{"compound": "excess fluorine atom in a-Ti35Si22N43", "system": "multi-cell average, minimum-energy site", "method": "r²SCAN", "remark": "a learned potential made the glass", "distance from F to the nearest host atom [Å]": 2.01, "coordination number of F": 2}
{"compound": "excess fluorine atom in a-W2N", "system": "multi-cell average, minimum-energy site", "method": "r²SCAN", "remark": "a most stable site has a host atom moved to another place, and a lower one may have been missed; a learned potential made the glass", "distance from F to the nearest host atom [Å]": 2.17, "coordination number of F": 5}
{"compound": "excess fluorine atom in a-TiN", "system": "multi-cell average, minimum-energy site", "method": "r²SCAN", "remark": "a most stable site has a host atom moved to another place, and a lower one may have been missed; a learned potential made the glass", "distance from F to the nearest host atom [Å]": 2.06, "coordination number of F": 3}